DFT results

| Compound | Space group | Case | Functional | Result | experiment |
|---|---|---|---|---|---|
| elpasolite K2NaAlH6 | - | - | DFT (PBE) | density 1.66 g cm⁻³; energy relative to the most stable decomposition products -41 meV/atom; cohesive energy Ec 2.23 eV/atom | - |
| Ca13Ni2Sn2 | Immm, No. 71 | - | r2SCAN meta-GGA | density 2.61 g cm⁻³; cohesive energy Ec 2.74 eV/atom; D(EF) 0.556 per eV per atom | - |
| TlTaCl6 | R-3 | - | DFT (PBE) | density 3.72 g cm⁻³; energy relative to the most stable decomposition products 12 meV/atom; cohesive energy Ec 3.69 eV/atom | - |
| Ag2FeIO6 | P21/c, No. 14 | - | r2SCAN meta-GGA | density 7.14 g cm⁻³; cohesive energy Ec 3.40 eV/atom | - |
| KAuTe | Pmma, No. 51 | - | rev-vdW-DF2 | density 5.64 g cm⁻³ | - |
| Sb2O3 | P21, No. 4 | spin-paired calculation | r2SCAN+rVV10 | density 5.73 g cm⁻³; cohesive energy Ec 4.21 eV/atom | Sb2O3 (phase not stated): cohesive energy 4.14 eV per atom (heats of formation); Sb2O3 (valentinite, Pccn): density 5.76 g/cm³ (printed as specific gravity) |
| Ir | - | - | r2SCAN meta-GGA | density 22.47 g cm⁻³; energy relative to the most stable decomposition products 0 meV/atom; cohesive energy Ec 7.12 eV/atom; D(EF) 0.87 per eV per atom | density 22.5 g/cm³ (fcc, 293 K), cohesive energy 6.93 eV per atom |
| Zn3VSiN5 | P1 | - | r2SCAN meta-GGA | density 5.22 g cm⁻³; energy relative to the most stable decomposition products 37 meV/atom; cohesive energy Ec 4.48 eV/atom | - |
| W2Ir3B5 | Imm2 | - | r2SCAN meta-GGA | density 15.59 g cm⁻³; energy relative to the most stable decomposition products -61 meV/atom; cohesive energy Ec 7.20 eV/atom; D(EF) 0.27 per eV per atom | - |
| LaRhTl2 | Cmcm | - | r2SCAN meta-GGA | density 11.07 g cm⁻³; cohesive energy Ec 3.89 eV/atom; D(EF) 0.45 per eV per atom | - |
| NaBaVO4 | P21/c | - | r2SCAN+U | density 4.02 g cm⁻³; energy relative to the most stable decomposition products 18 meV/atom | - |
| Sc2PtAl3 | R-3m, No. 166 | - | r2SCAN meta-GGA | density 5.87 g cm⁻³; energy relative to the most stable decomposition products 19 meV/atom; cohesive energy Ec 4.96 eV/atom; D(EF) 0.67 per eV per atom | - |
| Al3PSe3 | Cm | - | r2SCAN meta-GGA | density 3.52 g cm⁻³; energy relative to the most stable decomposition products 19 meV/atom; cohesive energy Ec 4.02 eV/atom | - |
| Bi2Sn2Se2S3 | P-3m1, No. 164 | - | r2SCAN+rVV10 | density 6.37 g cm⁻³; energy relative to the most stable decomposition products 40 meV/atom; cohesive energy Ec 3.40 eV/atom | - |
| KVCl3 | P63/mmc, No. 194 | - | r2SCAN+U | density 2.58 g cm⁻³; energy relative to the most stable decomposition products -18 meV/atom | - |
| LaSiTe3 | P21/c, No. 14 | - | r2SCAN+rVV10 | density 5.69 g cm⁻³; cohesive energy Ec 4.33 eV/atom | - |